Simulation summary

Q: What does r²SCAN give for CaCu$_{2}$O$_{4}$Si (space group I-42m) (remark: doubtful)?
A: The hole eff. mass (directional harmonic avg.) is 2.974 m_e.

Task: estimate the HSE result for BrCl$_{5}$GaLuRb$_{2}$ (space group P1).
Answer: hole eff. mass (directional harmonic avg.) 0.851 m_e, G$_{VRH}$ 5.19 GPa, Hill-averaged Young's modulus 14.13 GPa, maximum phonon frequency at Γ (simulation cell) 262.6 cm^-1, isotropic Poisson ratio (VRH) 0.361 and v$_{L}$ (polycrystal) 2.661 km s⁻¹

Q: What does r²SCAN give for B$_{2}$CdO$_{3}$S$_{3}$Zr (space group P1) (remark: doubtful)?
A: The hole eff. mass (directional harmonic avg.) is 1.917 m_e.

Q: What does LDA give for AgCuS$_{4}$TiZn (space group I-4)?
A: The hole eff. mass (directional harmonic avg.) is 1.617 m_e.

Q: What does r²SCAN give for ordered RbMg$_{0.5}$Hg$_{0.5}$F$_{3}$ (space group Fm-3m) (remark: doubtful)?
A: The hole eff. mass (directional harmonic avg.) is 4.168 m_e.

Q: What does r²SCAN give for Al$_{2}$InLi$_{3}$S$_{6}$ (space group I-4)?
A: The hole eff. mass (directional harmonic avg.) is 0.835 m_e.

Q: What does r²SCAN give for CsKNaP (space group P-3m1) (remark: doubtful)?
A: The hole eff. mass (directional harmonic avg.) is 1.281 m_e.

Q: What does r²SCAN give for Zn2InAl3O8 (space group R-3m)?
A: The hole eff. mass (directional harmonic avg.) is 1.772 m_e.

Task: estimate the r²SCAN result for Zr2TiS5Se (space group Cm).
Answer: hole eff. mass (directional harmonic avg.) 0.434 m_e

Task: estimate the GGA-PBEsol result for BiBr$_{3}$CdCl$_{3}$Rb (space group P1) (remark: doubtful).
Answer: hole eff. mass (directional harmonic avg.) 3.748 m_e

Task: estimate the WC result for Mg4HgO5 (space group I4/m).
Answer: hole eff. mass (directional harmonic avg.) 1.737 m_e

Q: What does GGA-PBEsol give for Ba$_{3}$Ge$_{2}$In$_{3}$O$_{14}$Sb (space group P321) (remark: doubtful)?
A: The hole eff. mass (directional harmonic avg.) is 3.715 m_e.

Task: estimate the r²SCAN result for Cl$_{6}$SrTh (space group R-3) (remark: doubtful).
Answer: hole eff. mass (directional harmonic avg.) 3.857 m_e

Task: estimate the GGA-PBEsol result for AsBaInO$_{6}$Sr (space group F-43m) (remark: doubtful).
Answer: hole eff. mass (directional harmonic avg.) 1.064 m_e

Q: What does LDA give for CdK$_{2}$O$_{4}$Zr (space group I-4) (remark: doubtful)?
A: The hole eff. mass (directional harmonic avg.) is 2.841 m_e.

Task: estimate the GGA-PBEsol result for ordered Cs$_{1.5}$Li$_{1.5}$Sb (space group R-3m) (remark: doubtful).
Answer: hole eff. mass (directional harmonic avg.) 1.307 m_e

Task: estimate the GGA-PBEsol result for AgAlS$_{4}$Sn (space group I-4) (remark: doubtful).
Answer: hole eff. mass (directional harmonic avg.) 0.473 m_e

Task: estimate the GGA-PBEsol result for AuCsSe (space group Cmcm).
Answer: hole eff. mass (directional harmonic avg.) 0.751 m_e

Q: What does LDA give for CaSeO4 (space group Pmn21)?
A: The hole eff. mass (directional harmonic avg.) is 2.570 m_e.

Q: What does GGA-PBEsol give for Cs$_{2}$HRbTe (space group P4/mmm) (remark: doubtful)?
A: The hole eff. mass (directional harmonic avg.) is 0.575 m_e.

Q: What does SCAN+rVV10 give for C$_{2}$SiZr (space group R3m)?
A: The hole eff. mass (directional harmonic avg.) is 0.812 m_e.

Q: What does GGA-PBEsol give for LiScTe$_{2}$ (space group R3m)?
A: The hole eff. mass (directional harmonic avg.) is 0.255 m_e, the C$_{11}$ is 65.59 GPa, the C$_{12}$ is 21.93 GPa, the C$_{13}$ is 17.46 GPa and the C$_{33}$ is 68.72 GPa.

Task: estimate the PBEsol+D3(BJ) result for LiGaS2 (space group P-4m2) (remark: doubtful).
Answer: hole eff. mass (directional harmonic avg.) 0.625 m_e

Task: estimate the r2SCAN+D3(BJ) result for YTiNO2 (space group I212121).
Answer: hole eff. mass (directional harmonic avg.) 0.906 m_e